Computed values

At the HSE06 level, Sr18Ni13O42 (P1, #1) shows a theoretical energy gap of 2.27 eV.
At the HSE06 level, DyCu(TeO3)2Cl (P21/c, #14) (remark: 4f levels left out) shows a theoretical energy gap of 3.85 eV.
According to HSE06, CsRb2ZrCl8 (P2/m, #10) has a theoretical energy gap of 1.81 eV.
At the HSE06 level, K2La2PaS6 (C2/m, #12) shows a theoretical energy gap of 2.02 eV.